Formula; Symmetry; System; Method; Remark; Log10 of the vacancies per host atom needed to trap half of the C (100 °C); Log10 of the vacancies per host atom needed to trap half of the C (400 °C); Log10 of the vacancies per host atom needed to trap half of the C (800 °C)
AlNi3; Pm-3m; C at a vacancy trap on the Ni sublattice; DFT-r2SCAN; "not checked against measurements; run without spin, though r2SCAN would give the crystal moments"; -3.4; -2.4; -1.9